crystal; method; barrier to electron capture [eV]
Ca incorporated in a 6-nanometer Ga19In17N36 film; HSE06 configuration-coordinate curves, with band edges from PBE+U shifted to HSE06; 0.256
(Li, O) defect pair in the Ga21In15N36 layer (d = 4 nm); HSE06 configuration-coordinate curves, with band edges from PBE+U shifted to HSE06; 0.125